First-principles data

Crystal	Functional	Remark	Result
amorphous Hf0.39Al0.21La0.2Ti0.2O1.79	r2SCAN+rVV10	a learned potential made the glass	harmonic specific heat at 500 K 0.437 J/g·K; harmonic specific heat at 600 K 0.453 J/g·K
amorphous Nb0.63Si0.24La0.13O2.25	r2SCAN+rVV10	a learned potential made the glass	harmonic specific heat at 100 K 0.203 J/g·K; harmonic specific heat at 150 K 0.302 J/g·K; harmonic specific heat at 200 K 0.379 J/g·K; harmonic specific heat at 250 K 0.438 J/g·K; harmonic specific heat at 300 K 0.484 J/g·K; harmonic specific heat at 400 K 0.547 J/g·K
amorphous Ta0.31Ti0.31Bi0.17Te0.21O2.07	r2SCAN+rVV10	a learned potential made the glass	harmonic specific heat at 100 K 0.155 J/g·K; harmonic specific heat at 150 K 0.225 J/g·K; harmonic specific heat at 200 K 0.278 J/g·K; harmonic specific heat at 250 K 0.318 J/g·K; harmonic specific heat at 300 K 0.348 J/g·K; harmonic specific heat at 400 K 0.387 J/g·K
amorphous Te0.71As0.29	r2SCAN+rVV10	a learned potential made the glass	harmonic specific heat at 500 K 0.220 J/g·K; harmonic specific heat at 600 K 0.220 J/g·K
amorphous Mg50Si50 oxynitride with 40% N	r2SCAN+rVV10	a learned potential made the glass	harmonic specific heat at 100 K 0.246 J/g·K; harmonic specific heat at 150 K 0.423 J/g·K; harmonic specific heat at 200 K 0.573 J/g·K; harmonic specific heat at 250 K 0.695 J/g·K; harmonic specific heat at 300 K 0.793 J/g·K; harmonic specific heat at 400 K 0.932 J/g·K
amorphous C63B32H5 at 2.732 g/cm³	r2SCAN+rVV10	a learned potential made the glass; the glass is under strong stress	harmonic specific heat at 100 K 0.110 J/g·K; harmonic specific heat at 150 K 0.270 J/g·K; harmonic specific heat at 200 K 0.461 J/g·K; harmonic specific heat at 250 K 0.661 J/g·K; harmonic specific heat at 300 K 0.852 J/g·K; harmonic specific heat at 400 K 1.18 J/g·K
amorphous La0.59Ti0.41O1.71	r2SCAN+rVV10	a learned potential made the glass	harmonic specific heat at 100 K 0.188 J/g·K; harmonic specific heat at 150 K 0.275 J/g·K; harmonic specific heat at 200 K 0.338 J/g·K; harmonic specific heat at 250 K 0.382 J/g·K; harmonic specific heat at 300 K 0.414 J/g·K; harmonic specific heat at 400 K 0.454 J/g·K
amorphous Pb0.1Te0.9O1.9	r2SCAN+rVV10	a learned potential made the glass	harmonic specific heat at 500 K 0.396 J/g·K; harmonic specific heat at 600 K 0.407 J/g·K